According to HSE06 hybrid DFT, hydrogen interstitial defect in amorphous In-Ga-Zn oxide of metal composition In:Ga:Zn = 10:1:1 (mean over samples) (remark: a learned potential made the glass; not checked against measurements; the RPA puts such levels lower in energy; some of its traps are shallow in r2SCAN, and may ionise in a larger cell) has a transition level below conduction band (+1/-1, between each charge's most stable site) of -1.11 eV. At the RPBE-D3//r2SCAN+rVV10 level, SiH3(NiPr2) adsorbed at the hydroxylated (111) facet of bixbyite-structured Y2O3 bearing 3.1 bridging OH groups per nm² (0.52 intact molecules per nm²) (remark: not checked against measurements) shows an adsorption energy (negative if bound) of -1.02 eV. At the r2SCAN-D4//ωB97X-D3(BJ) level, the exit-channel complex of the gas-phase WOF4 + Si2H6 → WO(SiH3)F3 + SiH3F silylation (spin singlet) (remark: not checked against measurements) shows an enthalpy at 298 K relative to the separated reactants of -9.1 kJ/mol. According to r2SCAN meta-GGA, CaNiN (space group P4_2/mmc) (remark: not checked against measurements) has a Fermi surface area summed over both spins of 21.9 Å⁻², a mean Fermi velocity of 4.69 ×10⁵ m/s and a density of states at the Fermi level of 0.426 states/(eV atom). According to r2SCAN-D4/SMD//B3LYP-D4 with 12 explicit outer waters, the aqueous equilibrium [SiO(OH)3]⁻ + C2H5NO2 ⇌ [Si(C2H4NO2)(OH)4]⁻ (ligand, in any protonation state: glycinate) (remark: not checked against measurements, and ωB97M-V/SMD's mean absolute error on binding constants is 1.8 log units) has a log10 of the equilibrium constant at 25 °C of -9.3. At the r2SCAN ΔSCF level, a Zn atom (neighbours O at 1.91, 1.94, 1.99 and 2.12 Å; nearest metal Zn at 3.03 Å) in a-InZnO (In:Zn = 2:1) (sample 1, generated by quenching, no defect introduced) (remark: not checked against measurements; a learned potential made the glass) shows a core-level Zn 2p binding-energy shift (relative to its element's mean in the defect-free film) of -0.09 eV. At the HSE06 hybrid DFT level, a hydrogen–nitrogen defect pair (H_i–N_O) in wurtzite ZnO (charge +1, spin 1/2, about Cs symmetry, nucleus: O with 4 Zn at 1.89 to 2.00 Å, 3.21 Å from the atom with the most spin) shows a principal ¹⁷O hyperfine value (smallest in size) of 1.56 MHz, a principal ¹⁷O hyperfine value (middle in size) of 1.60 MHz, a principal ¹⁷O hyperfine value (largest in size) of -21.4 MHz and a core-polarization part of the isotropic ¹⁷O hyperfine coupling of 6.52 MHz. According to r2SCAN+rVV10//rev-vdW-DF2, WCl5 adsorbed on Si-terminated t-WSi2(112) (remark: the same calculation in rev-vdW-DF2 missed its lab check) has an adsorption energy (negative if bound) of -3.20 eV and a formation energy (against W(s), HCl(g) and H2(g)) of -3.95 eV.